- LaO4TiTl in P4/nmm, tetragonal: r2SCAN+rVV10 calculated minimum vertical gap of the isolated monolayer minus its band gap 0.11 eV, depth of the highest occupied state below the vacuum level in an isolated layer 4.87 eV, ΔE_vac across an isolated layer 0.00 eV, calculated band gap increase from bulk to freestanding monolayer 0.23 eV, total magnetic moment per area of an isolated single layer 0 μB per nm²
- skippenite (Bi2Se2Te) in R-3m, rhombohedral: r2SCAN+rVV10 calculated minimum vertical gap of the isolated monolayer minus its band gap 0.17 eV, depth of the highest occupied state below the vacuum level in an isolated layer 6.17 eV, ΔE_vac across an isolated layer 0.00 eV, calculated band gap increase from bulk to freestanding monolayer 0.48 eV, total magnetic moment per area of an isolated single layer 0 μB per nm²
- 1T-S2Ti in P-3m1, trigonal: r2SCAN+rVV10 calculated minimum vertical gap of the isolated monolayer minus its band gap 0.33 eV, depth of the highest occupied state below the vacuum level in an isolated layer 6.09 eV, ΔE_vac across an isolated layer 0.00 eV, calculated band gap increase from bulk to freestanding monolayer 0.16 eV, total magnetic moment per area of an isolated single layer 0 μB per nm²
- BiSbSi2Te6 in R3, rhombohedral, orbitals: Bi Sb Si Te: r2SCAN+rVV10 calculated minimum vertical gap of the isolated monolayer minus its band gap 0.26 eV, depth of the highest occupied state below the vacuum level in an isolated layer 5.28 eV, ΔE_vac across an isolated layer 0.00 eV, calculated band gap increase from bulk to freestanding monolayer 0.64 eV, total magnetic moment per area of an isolated single layer 0 μB per nm²
- BiSe3Si in P-31m, trigonal: r2SCAN+D3 calculated minimum vertical gap of the isolated monolayer minus its band gap 0.27 eV, depth of the highest occupied state below the vacuum level in an isolated layer 5.98 eV, ΔE_vac across an isolated layer 0.00 eV, calculated band gap increase from bulk to freestanding monolayer 0.89 eV, total magnetic moment per area of an isolated single layer 0 μB per nm²
- ClGdH2 in R-3m, rhombohedral: r2SCAN+rVV10 calculated minimum vertical gap of the isolated monolayer minus its band gap 0.27 eV, depth of the highest occupied state below the vacuum level in an isolated layer 5.80 eV, ΔE_vac across an isolated layer 0.00 eV, calculated band gap increase from bulk to freestanding monolayer 0.02 eV, total magnetic moment per area of an isolated single layer 0 μB per nm²
- Ga2Se3 in P-3m1, orbitals: Ga Se: r2SCAN+rVV10 calculated minimum vertical gap of the isolated monolayer minus its band gap 0.39 eV, depth of the highest occupied state below the vacuum level in an isolated layer 6.11 eV, ΔE_vac across an isolated layer 0.00 eV, calculated band gap increase from bulk to freestanding monolayer 0.15 eV, total magnetic moment per area of an isolated single layer 0 μB per nm²
- hexagonal GaTe: r2SCAN+D3 calculated minimum vertical gap of the isolated monolayer minus its band gap 0.51 eV, depth of the highest occupied state below the vacuum level in an isolated layer 5.50 eV, ΔE_vac across an isolated layer 0.00 eV, calculated band gap increase from bulk to freestanding monolayer 1.29 eV, total magnetic moment per area of an isolated single layer 0 μB per nm²
- LuBiTe3 in R3m: r2SCAN+rVV10 calculated minimum vertical gap of the isolated monolayer minus its band gap 0.00 eV, depth of the highest occupied state below the vacuum level in an isolated layer 5.72 eV, ΔE_vac across an isolated layer 1.23 eV, calculated band gap increase from bulk to freestanding monolayer 0.24 eV, total magnetic moment per area of an isolated single layer 0 μB per nm²
- S2Sb in C2/m, monoclinic: rev-vdW-DF2 calculated minimum vertical gap of the isolated monolayer minus its band gap 0.41 eV, depth of the highest occupied state below the vacuum level in an isolated layer 5.57 eV, ΔE_vac across an isolated layer 0.00 eV, calculated band gap increase from bulk to freestanding monolayer 0.45 eV, total magnetic moment per area of an isolated single layer 0 μB per nm²
- Br4LiSc in P2/c, monoclinic: r2SCAN+rVV10 calculated minimum vertical gap of the isolated monolayer minus its band gap 0.12 eV, depth of the highest occupied state below the vacuum level in an isolated layer 7.60 eV, ΔE_vac across an isolated layer 0.00 eV, calculated band gap increase from bulk to freestanding monolayer 0.17 eV, total magnetic moment per area of an isolated single layer 0 μB per nm²
- Sb2Se2Te in R-3m, rhombohedral, orbitals: Sb Se Te: r2SCAN+D4 calculated minimum vertical gap of the isolated monolayer minus its band gap 0.10 eV, depth of the highest occupied state below the vacuum level in an isolated layer 5.62 eV, ΔE_vac across an isolated layer 0.00 eV, calculated band gap increase from bulk to freestanding monolayer 0.47 eV, total magnetic moment per area of an isolated single layer 0 μB per nm²